We ran DFT (PBEsol) on the band of the O-H stretch of OH bonded to Si (one mode per cell) at the reacting site after the step Ge-O-H* + HfCl4 → Ge-O-HfCl3* + HCl (earlier: GeCl4 binds at O-H and loses Cl as HCl, then H2O replaces the grafted group's Cl with OH, releasing HCl (three times)) on hydroxylated (101) face of α-cristobalite SiO2 with 4.9 OH nm⁻² present as single silanols (slab model with a cell area of 1.6 nm²) (remark: not checked against measurements; the product may have lower forms; rough, from few k-points) and found that its infrared intensity per cell, sum of the two in-plane polarizations is 420 km/mol.